Calculated properties

InGaZnO₄ (amorphous, low density, 5.53 g/cm³), Zn atom (with a share of the trapped electrons; neighbours O at 1.84, 2.06 and 2.11 Å; nearest metal In at 2.43 Å; 3.86 Å from the defect) at an O vacancy holding one H (charge -1; as H on metal; the missing O was bonded to 3 In and 1 Ga; nearest metals Ga at 1.9 Å, In at 2.6 Å, In at 2.7 Å, In at 3.1 Å and Ga at 3.2 Å); HSE06 on r2SCAN geometries (remark: such values missed their lab check; a learned potential made the glass; metals trap two of the electrons, and in HSE06 such forms are almost never as stable as charge +1; includes a lasting rearrangement of the glass); ⁶⁷Zn quadrupolar coupling constant C_Q -31.8 MHz; EFG tensor asymmetry 0.39